DFT results

When RuBi3I2 (space group #12) is calculated with r2SCAN+rVV10, the enthalpy of formation is -0.20 eV per atom.

We ran DFT (r2SCAN) on BiCaF7 (space group #4) and found that its volume per atom is 15.8 Å³ per atom.

We ran r2SCAN+rVV10 on Ga4Ba5Se10 (space group #42) and found that its bulk modulus B is 38 GPa.

We ran r2SCAN+U on KNaCoO3 (space group Cmcm) and found that its net magnetic moment μ is 0.00 Bohr magnetons per atom.